{"compound": "amorphous Ge5Se50Si18Te26.9", "method": "HSE06", "remark": "a learned potential made the glass", "computed gap without tail states [eV]": 2.07}
{"compound": "amorphous As37Si20Se43", "method": "r2SCAN+D3", "remark": "a learned potential made the glass", "computed gap without tail states [eV]": 1.91}
{"compound": "amorphous Ge25Si8Se52.9Te14.1", "method": "HSE06", "remark": "a learned potential made the glass", "computed gap without tail states [eV]": 2.04}
{"compound": "amorphous Sb15Te85", "method": "HSE06", "remark": "a learned potential made the glass", "computed gap without tail states [eV]": 1.00}
{"compound": "amorphous Ge16S84", "method": "HSE06", "remark": "a learned potential made the glass", "computed gap without tail states [eV]": 3.28}
{"compound": "amorphous Ge16As6Se69.4Te8.6", "method": "HSE06", "remark": "a learned potential made the glass", "computed gap without tail states [eV]": 2.11}
{"compound": "amorphous Ge40Sb17Se43", "method": "r2SCAN+D3", "remark": "a learned potential made the glass", "computed gap without tail states [eV]": 1.19}
{"compound": "amorphous As27Ge8Se50Te14.9", "method": "HSE06", "remark": "a learned potential made the glass", "computed gap without tail states [eV]": 1.97}
{"compound": "amorphous As24Ge6Se70", "method": "r2SCAN+D3", "remark": "a learned potential made the glass", "computed gap without tail states [eV]": 1.63}
{"compound": "amorphous As24Ga12Ge11.5Se52.5", "method": "HSE06", "remark": "a learned potential made the glass", "computed gap without tail states [eV]": 2.10}
{"compound": "amorphous Ge24S19.8Se56.2", "method": "HSE06", "remark": "a learned potential made the glass", "computed gap without tail states [eV]": 2.50}
{"compound": "amorphous Sb13Ga8Te79", "method": "HSE06", "remark": "a learned potential made the glass", "computed gap without tail states [eV]": 1.13}